LAK ΔSCF on r2SCAN geometries run on InGaZnO4 with an amorphous structure, Zn atom (neighbours O at 1.97, 2.05 and 2.18 Å; H at 1.72 and 1.77 Å; nearest metal Zn at 2.69 Å; 1.7 Å from the defect) at an O vacancy holding two H (charge 0; as two H on metals; the missing O was bonded to 1 Ga and 3 Zn; nearest metals Zn at 1.7 Å, Zn at 1.9 Å, Zn at 2.5 Å, Ga at 3.1 Å and In at 3.4 Å) (remark: not checked against measurements; a learned potential made the glass) finished: XPS chemical shift ΔEb of the Zn 2p level relative to its mean in the defect-free film = 0.08 eV
DFT-PBEsol run on hexagonal germanium oxide, H_i migration, path: the lowest for long-range travel, charge +1 (remark: a rival form or path lies close; not checked against measurements) finished: pressure derivative of the migration barrier, dE_m/dP = -2.8 Å3, biaxial strain sensitivity of the activation energy for migration, (001) plane, tension positive = 15 meV/%, (∂Em/∂ε)_min over orientations, uniaxial stress along [100], tension positive = -15 meV/%, max. dE_m/dε over orientations (uniaxial stress ∥ [100], tensile ε > 0) = 27 meV/%
rev-vdW-DF2//r2SCAN+rVV10 run on amorphous Si3N4 with surface densities of 4.3 NH2 and 4.3 NH per nm², Mo(CO)6 adsorbed on a full inhibitor layer of methanesulfonic acid (bound by MeSO3H + NH2* → CH3SO3* + NH3; 3.4 per nm²), less one molecule per cell,, 1.16 nm² supercell (remark: not checked against measurements; one patch of a glass that a learned potential made; the slab has a lower form) finished: adsorption energy of the intact molecule, negative when bound = -0.58 eV
r2SCAN+rVV10//rev-vdW-DF2 run on CHNC(CH3)NC/CoAl(110) with mixed Al/Co termination (remark: the same calculation in rev-vdW-DF2 missed its lab check; the slab's lower magnetic state isn't used) finished: formation energy w.r.t. CH4(g) + NH3(g) + H2(g) = 5.26 eV
ωB97M-V//ωB97X-D3(BJ) run on the gas-phase dissociative ionization e⁻ + AlH(OH) → Al(OH)⁺ + H + 2 e⁻ (remark: not checked against measurements) finished: 0 K thermochemical threshold energy = 10.37 eV
optB88-vdW//rev-vdW-DF2 run on tantalum disilicide (10-12) [P6422], outer planes as cut: Ta/Ta/Si/Si at depths of 0.0/0.4/0.5/0.8 Å (remark: not checked against measurements; the surface reconstructs far from this termination) finished: γ_surf (at mid-range chemical potentials) = 2.7 J m-2
PBEsol with a finer k-mesh on r2SCAN+rVV10 geometries run on short-circuited W(110)/Hf0.5Zr0.5O2(001)/W(110) capacitor with a polar Pca2_1 film, abrupt single-domain model, ordered alloy of 8 cation layers, bcc W coherently strained to the film, cubic fluorite as the polarization reference, 1/2 ML of N added at the top interface (1 ML = one per outermost cation) (remark: not checked against measurements) finished: energy asymmetry between the polar states, E(Pup) − E(P_down) = 0.00 J m-2
r2SCAN+rVV10 on rescaled r2SCAN geometries run on IrSi [Pnma], interstitial O, most stable site, O taken from O2 gas (remark: not checked against measurements) finished: solution energy without ZPE correction = 0.04 eV, ZPE-corrected solution energy (ZPE from r2SCAN) = 0.09 eV
r2SCAN+rVV10//rev-vdW-DF2 run on reaction Ti(N(CH3)2)2* → Ti(N(CH3)2)* + N(CH3)2* on Al-terminated Al3Ti(110) (remark: this method puts whole depositions too far uphill; may include the slab's own magnetism; the program warned about an electronic state) finished: reaction energy relative to isolated adsorbed species, without coadsorbate interactions = 0.58 eV
r2SCAN + spin-orbit coupling + a Boltzmann size-effect model run on B2 RuAl [Pm-3m], averaged over orientations, single crystal with fully diffuse surfaces (remark: not checked against measurements; its bulk resistivity comes from a calculation that missed its lab check) finished: square-wire resistivity at 295 K and 5 nm linewidth = 18.6 μΩ cm, square-wire resistivity at 295 K and 10 nm linewidth = 12.7 μΩ cm, square-wire resistivity at 295 K and 20 nm linewidth = 9.67 μΩ cm, square-wire resistivity at 295 K and 50 nm linewidth = 7.96 μΩ cm
optB88-vdW//r2SCAN+rVV10 run on a-SiO2 with 4.1 F/nm², reaction F* + HfCl4 → Cl* + HfFCl3, 1.45 nm² supercell (remark: not checked against measurements; one patch of a glass that a learned potential made; the slab has a lower form) finished: ΔEr for forming the adsorbed products from the non-interacting reactants = -0.19 eV, overall reaction energy, separated reactants to separated products = 0.28 eV, byproduct desorption energy, E_des = 0.47 eV
r2SCAN on HSE06 geometries run on zincite (zinc(II) oxide), C_O, charge 0, spin 1, about C1 symmetry, nucleus: C with 4 Zn at 2.01 to 2.05 Å, part of the defect and with the most spin finished: Voronoi spin population of the atom = 1.198 electrons